Computed values

When the reaction Ta(CH3OH)N* → TaN* + CH3OH* on N-terminated ε-TaN(10-11) is calculated with harmonic transition-state theory on optB88-vdW//rev-vdW-DF2 (remark: the same calculation in rev-vdW-DF2 missed its lab check on barriers), the decadic logarithm of the forward rate coefficient in s⁻¹ at 200 °C is 2.5, the decadic logarithm of the forward rate coefficient in s⁻¹ at 300 °C is 4.3, the decadic logarithm of the forward rate coefficient in s⁻¹ at 400 °C is 5.5 and the log10 of the site-normalized backward rate constant in s⁻¹ at unit coverages, 300 °C is 3.4.

We ran RPBE//rev-vdW-DF2 on the step Mo(acac)3* → Mo(acac)2* + acac* on the (110) face of molybdenum precovered by 4.6 CH₃ adsorbates per nm² (1.75 nm² cell, acac: acetylacetonate) (remark: the reactant is unbound in this method, so this means little) and found that its forward barrier E_a,fwd, referenced to the adsorbed reactant is 1.60 eV.

We ran r2SCAN on r2SCAN+rVV10 geometries on the reaction Sr-O + NH3 → Sr-NH2 + H-O of one molecule with one Sr-O bond in amorphous SrTiO3 (at one 2.5 Å bond picked as typical, with the attacked Sr bonded to 8 O, and the leaving O to 1 Ti and 3 Sr at angles of 94°, 106° and 114° to the bond) (remark: not checked against measurements; a learned potential made the glass; other bonds change too; the search is unsure in glasses with a metal) and found that its pre-reactive complex energy relative to the separated reactants (free molecule and empty glass) is 1.04 eV.

We ran DFT (PBEsol) on the solute element Cu at the (111)-oriented free surface of cobalt in Fm3̄m, cubic (unreconstructed, with the B step (close-packed, with a triangular microfacet), on the vicinal (332) surface with terraces 11.3 Å wide, one Cu per 7.3 Å of step, with Cu as an adatom on the terrace, in an hcp hollow) and found that its vertical distance above the unrelaxed terrace plane is 1.83 Å and its shortest copper-cobalt distance is 2.35 Å.

When the reaction Hf-N + H2 → Hf-H + H-N of one molecule with one Hf-N bond in amorphous Hf2Si2O5N2 (at one 2.05 Å bond picked for a low product, with the attacked Hf bonded to 3 N and 3 O, and the leaving N to 1 Si and 2 Hf at angles of 116° and 130° to the bond) is calculated with rev-vdW-DF2 on r2SCAN+rVV10 geometries (remark: barely checked against measurements; a learned potential made the glass; probably about 0.2 eV too low, to judge by coupled cluster on molecules; the search is unsure in glasses with a metal; the attacked bond doesn't fully break), the energy of the transition state with respect to the separated reactants (free molecule and glass) is 0.90 eV and the barrier to reaction from the molecule's energetically most favourable state beside the bond is 0.47 eV.

When a free-standing (0001) film of 7 cation layers cut from wurtzite (P63mc) GaN (2×2 cell, with 3 × (OH⁻ added on the positive face and H⁺ added on the negative face) per 35 Å² cell) is calculated with r2SCAN on r2SCAN+rVV10 geometries (remark: not checked against measurements; sensitive to the arrangement of H), the E_vac at the face with positive polarisation charge referenced to E_vac at the face with negative polarisation charge is 0.97 eV.

We ran ωB97M-V/SMD//B3LYP-D4 on the Ge-Ge bond of the germanium cluster model Ge(GeH₃)₃-GeH₃ undergoing oxidation by H₂O₂ plus F⁻ in aqueous solution (3 further explicit waters, etchant at 1 mol/L, its parts already together, one-step oxidation) (remark: this method missed its lab check; ωB97M-V's barriers for Ge and SiGe are far above those from measured etch rates) and found that its in vacuo electronic energy contribution to the free energy of activation at 25 °C is 42.7 kJ/mol, its continuum solvation contribution to ΔG‡ at 25 °C is 68.1 kJ/mol, its ZPE contribution to ΔG‡ at 25 °C is -4.4 kJ/mol, its finite-temperature enthalpy correction to the Gibbs free energy barrier (without ZPVE) at 25 °C is 1.0 kJ/mol and its entropic contribution (−TΔS‡) to the Gibbs free energy of activation at 25 °C is 53.3 kJ/mol.

When a Ga atom (neighbours O at 1.84, 1.85 and 1.85 Å; H at 1.56 Å; nearest metal Ga at 2.96 Å; 1.56 Å from the defect) at interstitial H (charge -1; as H on metal; nearest metals Ga at 1.6 Å, Zn at 1.8 Å, Ga at 3.1 Å, In at 3.2 Å and Ga at 3.3 Å) in amorphous indium gallium zinc oxide with an atomic ratio of In:Ga:Zn = 1:3:2 is calculated with HSE06 ΔSCF on r2SCAN geometries (remark: not checked against measurements; a learned potential made the glass; usually not the lowest form at this charge; without the cell's charged background, about 0.2 eV higher per unit of positive charge), the E_B(Ga 2p) − ⟨E_B(Ga 2p, defect-free film)⟩ is -0.07 eV.

We ran DFT (PBEsol) on the band of the O-H stretch of hydrogen-bonded OH bonded to Si (one mode per cell) at the reacting site after the step O-Ru(C5H5)* + HCOOH → O-Ru(O2CH)* + CpH (earlier: RuCp2 binds at O-H and loses Cp as CpH) on OH-terminated α-cristobalite SiO₂(101) with 4.9 single Si-OH groups per nm² (1.6 nm² cell) (remark: the product may have lower forms) and found that its d_avg of the bonds involved in the stretching mode is 0.995 Å.

We ran hybrid DFT (HSE06) on an adatom of Ni on free-standing monolayer GeS (puckered) and found that its stable charge state at midgap Fermi level is 0.00 e, its q_max (stable charge states) is 1 e and its lowest thermodynamically stable charge state is -1 e.

We ran DFT (r2SCAN) on a Zn atom (bonded to 4 O; 2.92 Å from the defect) at an O vacancy (charge 0; the missing O was bonded to 2 In and 1 Zn; nearest metals In at 1.7 Å, In at 1.9 Å, Zn at 2.0 Å, Zn at 2.9 Å and Ga at 3.6 Å) in amorphous indium gallium zinc oxide with an atomic ratio of In:Ga:Zn = 2:1:2 (remark: not checked against measurements; a learned potential made the glass; with the core hole its sign may differ) and found that its initial-state ΔBE(Zn 1s) vs. the Zn mean in the defect-free film is 0.13 eV and its initial-state Zn 1s core-level binding energy shift relative to the same atom in the defect-free structure is 0.14 eV.

When R3m InGaZnO₄ with 11.1% of the Ga atoms replaced by V (1.4×10²¹ cm⁻³) (crystal with Ga and Zn in separate layers, periodic array of neutral dopants, at the undoped r2SCAN lattice, site symmetry m, no spin-orbit coupling) is calculated with LAK on r2SCAN geometries (remark: not checked against measurements; another form is close in energy, and other methods may prefer it), the mean energy of the lowest V d minority-channel level in the conduction band above the VB edge is 4.60 eV, the lower edge of the lowest minority-spin V d band in the conduction band relative to the VBM is 4.41 eV, the E_top(lowest minority-spin V d, CB) − E_VBM is 4.66 eV, the percent occupancy of the lowest minority-spin V d resonant level in the conduction band is 0.0 % and the share on V of the lowest minority-spin V d level in the conduction band is 70 %.

When Br trapped at a vacancy of Al in TiAlN2 in I41/amd is calculated with PBEsol on rescaled r2SCAN geometries (remark: not checked against measurements; the small cell strains the interstitial, raising its energy; the lone vacancy reconstructs, with one Ti atom moved from its own site to a site of Al), the log₁₀(N_vac/N_host) for a trapped Br fraction of 0.5 at T = 100 °C is -32.6, the log₁₀(N_vac/N_host) for a trapped Br fraction of 0.5 at T = 400 °C is -17.9 and the log₁₀(N_vac/N_host) for a trapped Br fraction of 0.5 at T = 800 °C is -11.2.

We ran DD-r2SCAN on the point defect K_Ga in beta-gallium oxide (on the Ga site with 6 O neighbours at a mean 2.00 Å, net spin 1 μB at charge +1 and 0 μB at charge 0) (remark: the same atoms are lower as another defect; the host also self-traps holes; such barriers missed their lab check, and real ones can be far lower) and found that its hole capture barrier from Marcus theory (initial charge state 0) is 0.06 eV.

When an H atom (of a hydroxyl; nearest O at 0.984 and 1.92 Å; its O has Zn at 2.01 Å (which has 4 O), In at 2.21 Å (6 O), In at 2.22 Å (6 O)) at interstitial H (charge +1; as a hydroxyl; nearest metals Zn at 2.4 Å, Ga at 2.5 Å, In at 2.7 Å, In at 2.7 Å and In at 3.0 Å) in amorphous indium gallium zinc oxide with an atomic ratio of In:Ga:Zn = 5:1:6 is calculated with DFT (r2SCAN) (remark: such values missed their lab check, which had only other elements; a learned potential made the glass; includes a lasting rearrangement of the glass), the C_Q(²H) is 0.238 MHz and the quadrupolar asymmetry is 0.02.

We ran rev-vdW-DF2 on an ordered monolayer of the thiol C18H38S (R-SH → RS* + ½ H2, R = octadecyl) on bare Ru(0001) substrate (remark: this kind of calculation missed its lab check) and found that its most stable coverage by energy per molecule (among 3.97, 4.54 and 5.29) is 4.54 molecules/nm².

We ran LAK on r2SCAN geometries on an O atom (bonded to 1 In and 2 Ga; 3.00 Å from the defect) at an O vacancy (charge +2; the missing O was bonded to 1 In, 2 Ga and 1 Zn; nearest metals In at 1.9 Å, Ga at 2.2 Å, Zn at 2.2 Å, Ga at 2.3 Å and Zn at 2.9 Å) in amorphous In-Ga-Zn oxide (In:Ga:Zn = 2:1:1) (remark: such values missed their lab check; a learned potential made the glass) and found that its oxygen-17 quadrupolar coupling C_Q is 4.59 MHz.

We ran rev-vdW-DF2 on Ru/Si-terminated CsCl-type RuSi(110) precovered with 5.1 I per nm², with SiHI₂ adsorbed (0.97 nm² cell) (remark: this method missed its lab check on clean surfaces) and found that its formation energy (gas-phase references: HI, SiH₄, H₂) is -1.99 eV and its change in adsorbate binding energy from the clean surface (positive = weakened, negative = strengthened) is 1.51 eV.

When a short-circuited W(110)/wurtzite AlN(0001)/W(110) capacitor (8 cation planes thick, bcc W strained to fit the film, abrupt single-domain model, polarized from bottom to top, with one N vacancy in the layer of cation plane 2 from the bottom, one per 42 Å², neutral cell, planes counted from the interface that the polarization points away from) is calculated with r2SCAN+rVV10 (remark: not checked against measurements), the band shift ΔE in cation layer 1 (defective minus pristine, Fermi levels aligned) is -0.03 eV, the band shift ΔE in cation layer 2 (defective minus pristine, Fermi levels aligned) is -0.57 eV, the band shift ΔE in cation layer 3 (defective minus pristine, Fermi levels aligned) is -0.27 eV, the band shift ΔE in cation layer 4 (defective minus pristine, Fermi levels aligned) is -0.21 eV, the band shift ΔE in cation layer 5 (defective minus pristine, Fermi levels aligned) is -0.17 eV and the band shift ΔE in cation layer 6 (defective minus pristine, Fermi levels aligned) is -0.12 eV.

When the monoanion [WO₂(C₆H₄NO₂)(OH)₂]⁻ in water solution (distorted octahedral, singlet, ligand bound by 1 carboxyl O and 1 ring N; ligand, in any protonation state: picolinate) is calculated with ωB97M-V/SMD//B3LYP-D4 with no outer waters, the partial charge on W from IAO population analysis is 2.04 e, the intrinsic atomic orbital charge on the picolinate ligand is -0.58 e, the mean q_IAO per OH ligand is -0.47 e, the avg. O(oxo) IAO charge is -0.76 e and the partial charge on the most positive H atom from intrinsic atomic orbital analysis is 0.402 e.

When the band of the bend of CH bonded to two C and Rh (the 5th highest in wavenumber of 6 such; 2 modes per cell) at the reacting site after the step RuCp2 → Ru(C5H5)* + C5H5* on adsorbate-free Rh(111) (1.0 nm² cell) is calculated with DFT (PBEsol) (remark: not checked against measurements; the product may have lower forms), the infrared band strength per cell for out-of-plane polarisation is 0.0 km/mol.

We ran HISS on an interface-adjacent H interstitial at the coherent In₀.₅Ga₀.₅P/GaAs(001) heterointerface (5.3 Å into the In0.5Ga0.5P from interface 1, bonded to 1 P at charge +1, bonded to 1 Ga at charge -1, Fermi level at the VBM of GaAs, against H2 molecules) (remark: one site in one model; its depth differs with its charge; not checked against measurements) and found that its defect formation energy in charge state +1 is 0.45 eV and its defect formation energy in charge state -1 is 2.60 eV.

We ran DFT (r2SCAN) on F-doped In₂O₃ (Ia-3, 4.8×10²⁰ cm⁻³, 1.04% of O sites substituted) (periodic array of neutral dopants, at the undoped r2SCAN lattice, no spin-orbit coupling) (remark: not checked against measurements) and found that its Fermi energy measured from the bottom of the conduction band for rigid filling of the undoped host bands with as many electrons is 0.845 eV and its rigid-band density of states at the Fermi level of the undoped host at the same electron concentration is 1.1e+21 per eV per cm³.

When a Zn atom (bonded to 4 O; 3.54 Å from the defect) at an O vacancy holding two H (charge +2; as one H on metal and a hydroxyl; the missing O was bonded to 1 In and 3 Zn; nearest metals Zn at 1.7 Å, In at 1.9 Å, Zn at 2.2 Å, Zn at 2.7 Å and In at 3.3 Å) in amorphous oxide of In and Zn in the atomic ratio 1:2 is calculated with HSE06 on r2SCAN geometries (remark: such values missed their lab check; a learned potential made the glass), the ⁶⁷Zn quadrupole coupling C_Q (eQV_zz/h) is -18.7 MHz.